Task: estimate the LAK + Boltzmann transport with a constant relaxation time result for lanthanum indium carbide (La3InC) in Pm-3m, #221 (r2SCAN-relaxed structure) (remark: the same calculation in r2SCAN missed its lab check on Hall coefficients for a constant mean free path).
Answer: 295 K ordinary Hall coeff. (low field, − for electrons, + for holes) 18.4 ×10⁻¹⁰ m³/C

Q: What does LDA give for Dy-substituted wurtzite AlN (33.3% cation-site substitution) (zero stress, one Al32Dy16N48 SQS supercell, coherent switching path through the planar layered-hexagonal structure) (remark: the same calculation in r2SCAN+rVV10 missed its lab check; real films switch at far lower fields)?
A: The theoretical intrinsic coercivity from the steepest slope of the polarization-reversal path, forward is 21.3 MV/cm and the intrinsic coercive field for backward switching, from the steepest slope of the energy path is 22.7 MV/cm.

Task: estimate the GGA-PBEsol result for adsorbed Au cluster of size n = 6 on Mo(110) (no reaction with the surface) (remark: the same calculation in r2SCAN+rVV10 missed its lab check).
Answer: energy of the heaped or upright form less the flat-lying form 0.98 eV

Q: What does LAK on r²SCAN geometries give for a Zn atom (bonded to 4 O; to 5 O without the defect; 2.63 Å from the defect) at an O vacancy holding one H (charge +1; as H on metal; the missing O was bonded to 2 In, 1 Ga and 1 Zn; nearest metals Ga at 1.7 Å, In at 2.1 Å, In at 2.6 Å, Zn at 2.6 Å and Ga at 3.7 Å) in amorphous In-Ga-Zn-O (In:Ga:Zn = 1:3:2) (remark: such values missed their lab check; a learned potential made the glass)?
A: The C_Q (e²qQ/h) of ⁶⁷Zn is 26.4 MHz.